We ran r²SCAN on Ti4CoAg [P4/mmm] and found that its cell volume per atom is 15.8 A^3/atom.

When Hf2TiNi2Pd2As4 [Pm] is calculated with r²SCAN, the cell volume per atom is 16.4 A^3/atom.

We ran r²SCAN on CePa4O10 [I4/mmm] and found that its cell volume per atom is 13.6 A^3/atom.

When Ti9Ni2Ru18B8 [P4/mbm] is calculated with r²SCAN, the cell volume per atom is 12.3 A^3/atom.

When SrAu11Ga [C2/m] is calculated with r²SCAN, the cell volume per atom is 19.2 A^3/atom.

We ran r2SCAN+rVV10 on BaAgS2 [P4/mmm] and found that its cell volume per atom is 25.7 A^3/atom.

When Lu(NH3)Cl3 [P-1] is calculated with r2SCAN+rVV10, the cell volume per atom is 17.6 A^3/atom.

When ZrCo4P2 [P42/mnm] is calculated with r²SCAN, the cell volume per atom is 12.0 A^3/atom.